Within PBEsol on rescaled r2SCAN geometries, HfN (Fm-3m) (remark: not checked against measurements) is found to have a bulk ballistic conductance per area at 300 K (along [001]) of 1.08 ×10¹⁵ S/m².

Within PBEsol + non-self-consistent spin-orbit coupling on rescaled r2SCAN geometries, cubic tantalum carbide (Fm-3m) (remark: not checked against measurements) is found to have a bulk ballistic conductance per area at 300 K (along [100]) of 0.948 ×10¹⁵ S/m².